{"formula": "tetragonal Pb2ZrTiO6 (PZT 50/50)", "sg": "P4mm", "case": "neutral Zr_i defect, 30-atom cell, μi = μi(pure element)", "xc": "PET-OMAD-S (machine-learned potential)", "defect formation enthalpy ΔHf [eV]": 2.13}
{"formula": "spinel magnesium indium oxide", "case": "neutral V_Mg defect, 28-atom cell, μi = μi(pure element)", "xc": "AM05", "remark": "doubtful: it includes the strain energy of another functional's geometry", "defect formation enthalpy ΔHf [eV]": 8.94}
{"formula": "rhombohedral Ag1 Li1 O6 Ta2", "sg": "R3", "case": "neutral V_Ag defect, 40-atom cell, μi = μi(pure element)", "xc": "PET-OMat-S (machine-learned potential)", "defect formation enthalpy ΔHf [eV]": -0.17}
{"formula": "honeycomb sodium iridate", "case": "neutral V_Na defect (site 3 of 3), 36-atom cell, μi = μi(pure element)", "xc": "GGA-PBEsol", "defect formation enthalpy ΔHf [eV]": 1.88}
{"formula": "tetragonal La1 O8 Si2 Ta1", "sg": "I-4m2", "case": "neutral V_Si defect (site 2 of 2), 48-atom cell, μi = μi(pure element)", "xc": "r²SCAN", "defect formation enthalpy ΔHf [eV]": 8.95}
{"formula": "hexagonal As1 Au1 Ca1", "sg": "P63/mmc", "case": "neutral V_As defect, 24-atom cell, μi = μi(pure element)", "xc": "r²SCAN", "remark": "doubtful", "defect formation enthalpy ΔHf [eV]": 2.47}
{"formula": "monoclinic Ge1 Mg2 O6 Si1", "sg": "Cm", "case": "neutral V_Mg defect (6-fold site), 30-atom cell, μi = μi(pure element)", "xc": "GGA-PBEsol", "remark": "doubtful: it includes the strain energy of another functional's geometry", "defect formation enthalpy ΔHf [eV]": 8.22}
{"formula": "NbO2 (niobium dioxide)", "case": "neutral V_Nb defect in a sheet, +1% in-plane biaxial strain, 36-atom supercell, Nb-rich conditions", "xc": "r²SCAN", "remark": "doubtful: it includes the strain energy of another functional's geometry", "defect formation enthalpy ΔHf [eV]": 1.97}